First-principles data

According to r²SCAN-D4//ωB97X-D3(BJ), the gas-phase dissociative ionization e⁻ + ZnEt(OMe) → Zn(OMe) + C2H5⁺ + 2 e⁻ (remark: not checked against measurements) has a thermodynamic threshold (T = 0 K) of 10.99 eV. At the PBE0-D3(BJ)//ωB97X-D3(BJ) level, the gas-phase dissociative ionization e⁻ + B(iPr)Cl2 → BCl2⁺ + iPr + 2 e⁻ (remark: not checked against measurements) shows a thermodynamic threshold (T = 0 K) of 11.48 eV. According to r²SCAN-D4//ωB97X-D3(BJ), the gas-phase reaction e + GeCl2(C2H4) → C2H4⁺ + GeCl2 + 2e (remark: not checked against measurements) has a thermodynamic threshold (T = 0 K) of 10.46 eV. At the PBE0-D3(BJ)//ωB97X-D3(BJ) level, the gas-phase dissociative electron attachment e⁻ + BBr3(thf) → BBr3⁻ + THF (thf: tetrahydrofuran) (remark: not checked against measurements) shows a thermodynamic threshold (T = 0 K) of -0.17 eV. At the B2GP-PLYP-D3(BJ)//ωB97X-D3(BJ) level, the gas-phase ion-pair formation e⁻ + SnH2F → SnHF⁺ + H⁻ + e⁻ (remark: not checked against measurements) shows a thermodynamic threshold (T = 0 K) of 10.26 eV. According to CCSD(T)//ωB97X-D3(BJ), the gas-phase dissociative ionization e⁻ + AlH(NMe2) → Al(NMe2) + H⁺ + 2 e⁻ (remark: not checked against measurements) has a thermodynamic threshold (T = 0 K) of 15.36 eV. At the CCSD(T)//ωB97X-D3(BJ) level, the gas-phase dissociative electron attachment e⁻ + SeH(NCO) → Se(NCO) + H⁻ (remark: not checked against measurements) shows a thermodynamic threshold (T = 0 K) of 2.29 eV. At the CCSD(T)//ωB97X-D3(BJ) level, the gas-phase dissociative electron attachment e⁻ + Sn(SH) → Sn⁻ + SH (remark: not checked against measurements) shows a thermodynamic threshold (T = 0 K) of 1.70 eV. According to ωB97M-V//ωB97X-D3(BJ), the gas-phase dissociative electron attachment e⁻ + Nb(NtBu)Br3 → Nb(NtBu)Br2⁻ + Br (remark: not checked against measurements) has a thermodynamic threshold (T = 0 K) of 1.90 eV. According to CCSD(T)//ωB97X-D3(BJ), the gas-phase dissociative electron attachment e⁻ + GaMe2(CF3) → GaMe2⁻ + CF3 (remark: not checked against measurements) has a thermodynamic threshold (T = 0 K) of 2.31 eV. According to PBE0-D3(BJ)//ωB97X-D3(BJ), the gas-phase dissociative ionization e⁻ + MoCp2(OH)2 → MoCp(OH)2⁺ + Cp + 2 e⁻ (remark: not checked against measurements; a ground state's spin is unsure) has a thermodynamic threshold (T = 0 K) of 8.65 eV. At the B2GP-PLYP-D3(BJ)//ωB97X-D3(BJ) level, Cu(NH2)⁻ formation by electron attachment to gas-phase CuF(NH2) with loss of a neutral fluorine atom (remark: not checked against measurements; the double hybrid and the other functionals disagree) shows a thermodynamic threshold (T = 0 K) of 2.75 eV. According to PBE0-D3(BJ)//ωB97X-D3(BJ), the gas-phase dissociative ionization e⁻ + SnMe(NMe2)3 → SnMe(NMe2)2⁺ + NMe2 + 2 e⁻ (remark: not checked against measurements) has a thermodynamic threshold (T = 0 K) of 8.42 eV. At the B2GP-PLYP-D3(BJ)//ωB97X-D3(BJ) level, the gas-phase dissociative electron attachment e⁻ + ZnEt(OSiMe3) → ZnEt⁻ + OSiMe3 (remark: not checked against measurements) shows a thermodynamic threshold (T = 0 K) of 3.91 eV. According to B2GP-PLYP-D3(BJ)//ωB97X-D3(BJ), the gas-phase ion-pair formation e⁻ + GaMe2(OEt) → GaMe(OEt)⁺ + CH3⁻ + e⁻ (remark: not checked against measurements) has a thermodynamic threshold (T = 0 K) of 9.56 eV. At the r²SCAN-D4//ωB97X-D3(BJ) level, the gas-phase dissociative electron attachment e⁻ + GeMe3(NSi2H6) → GeMe3 + NSi2H6⁻ (remark: not checked against measurements) shows a thermodynamic threshold (T = 0 K) of 1.03 eV.